First-principles data

Task: estimate the GGA-PBEsol result for palladinite (palladium monoxide).
Answer: minimum optical phonon frequency ω_min at the Γ point (imaginary modes negative) 154.4 cm-1